DFT results

r2SCAN+rVV10 predicts that a Hf atom (bonded to 4 O, and to 2 O of the surface) of intact adsorbed Hf(OMe)4 on hydroxylated monoclinic HfO2(-111), with 2.3 terminal OH and 2.3 bridging OH per nm² (coverage 0.76 per nm²) (remark: a bond of the surface opens) has a shortest Hf–O bond of 1.92 Å, a longest Hf–O bond length of 2.17 Å, a shortest adsorbate–surface Hf–O distance of 2.06 Å, a distance from Hf to the farthest surface O atom bonded to it of 2.15 Å and a perpendicular height above the outermost heavy atom of the adsorbate-free substrate of 0.9 Å.